Ta3Nb3As2P4 (Pmm2, orthorhombic) ((2,2) superlattice) was studied in DFT-PBE, where its volume equals 16.5 A^3/atom.